First-principles data

crystal  symmetry  method  conduction-band effective mass [m_0]
C3H3F3LiNO3S  P21/c  r²SCAN+rVV10  11.00
Tl3Cu3V2S8  C2  r2SCAN  5.90
Cu4ZrSe4  I-42m  r2SCAN  0.52
C2H6KO10P2V2  P-1  r²SCAN+U+rVV10  26.00
In2AlAsSe3  Cm  r²SCAN+rVV10  0.16
AcBiO4  I41/a  r2SCAN  0.42
C2H7N7O  P21/c  r²SCAN+rVV10  16.00
AcInPuO6  P-31c  r2SCAN  23.00
BaCe2CuSe5  I4/mcm  r²SCAN+rVV10  13.00
C16H12BClN2  P21  r²SCAN+rVV10  4.10
Sr3CeNp2N6  C2/m  r2SCAN  1.30
InF4  C2/m  r²SCAN+rVV10  4.20
TbMgInCl6  P-31c  r²SCAN+rVV10  2.40
C14H15N3  P-1  r²SCAN+rVV10  8.20
C10H12Cl2CuN4O2  P-1  r²SCAN+rVV10  15.00
CrAmOS2  C2/m  r2SCAN  7.90
C10H13Cl2N3O4  P-1  r²SCAN+rVV10  8.00
C6H15F4NS  P-1  r²SCAN+rVV10  12.00
PuVCl5  P21/m  r²SCAN+U+rVV10  30.00
Sr6Br5Cl7  Amm2  r²SCAN+rVV10  0.43
UHSBr  R3m  r²SCAN+rVV10  6.10
C12H12ClNO2S3  P-1  r²SCAN+rVV10  4.20
RbLaMo2O8  P4/nnc  r2SCAN  5.70
KFeRhCl6  P312  r²SCAN+U+rVV10  6.90
Ba7Ti2Nb4O21  R-3m  r2SCAN  1.90
KHTeO3  P-1  r2SCAN  1.20
zinc-blende manganese selenide  F-43m  r2SCAN  1.30
K2PbCrCl6  P-1  r²SCAN+U+rVV10  6.00
NaCuS2  Pnnm  r2SCAN  0.85
Sr2TiVO6  C2/m  r²SCAN+U  0.80
lepidocrocite (iron oxyhydroxide)  Cmc21  r²SCAN+U+rVV10  3.40
CsAgSiAs2  Cmme  r²SCAN+rVV10  0.23